Al3GaBi4S8 (space group P-1) / DFT-r2SCAN (remark: doubtful: it includes the strain energy of another functional's geometry) / excess enthalpy over a mechanical mixture of C2/c AlBiS2 and C2/c GaBiS2: 0.587 meV per atom